When the N_O defect in monoclinic HfO2 (P2_1/c) (charge 0, spin 1/2, on the O site with 3 Hf at a mean 2.08 Å, about C1 symmetry, nucleus: O with 4 Hf at 2.14 to 2.26 Å, 2.95 Å from the atom with the most spin) is calculated with PBEsol on HSE06 geometries (remark: this charge is never the stable one), the ¹⁷O hyperfine coupling (Axx + Ayy + Azz)/3 is -4.10 MHz, the oxygen-17 anisotropic hyperfine constant b, defined by A∥ = a + 2b is -2.84 MHz, the ¹⁷O nuclear quadrupole coupling e²Qq/h is -0.70 MHz and the ∫(ρ↑ − ρ↓) dV over the atom's Voronoi cell is 0.018 electrons.
When the Cr_Si defect in low quartz (SiO2) (charge -1, spin 3/2, about C2 symmetry, nucleus: O with 2 Si at 1.61 to 1.62 Å, 3.76 Å from the atom with the most spin, mean of 2 alike) is calculated with PBEsol on HSE06 geometries, the ¹⁷O hyperfine coupling (Axx + Ayy + Azz)/3 is -0.63 MHz, the oxygen-17 anisotropic hyperfine constant b, defined by A∥ = a + 2b is -0.19 MHz, the ¹⁷O nuclear quadrupole coupling e²Qq/h is -5.12 MHz and the ∫(ρ↑ − ρ↓) dV over the atom's Voronoi cell is 0.001 electrons.
We ran r²SCAN on HSE06 geometries on the (H_i–V_Al) defect complex in alpha-Al2O3 (R-3c) (charge -1, spin 1/2, about C1 symmetry, nucleus: O with 3 Al at 1.78 to 1.86 Å and 1 H at 2.04 Å, 3.14 Å from the atom with the most spin) (remark: in a test radical the isotropic part was over 25% off the all-electron value) and found that its ¹⁷O hyperfine coupling (Axx + Ayy + Azz)/3 is -6.81 MHz and its oxygen-17 anisotropic hyperfine constant b, defined by A∥ = a + 2b is -6.05 MHz.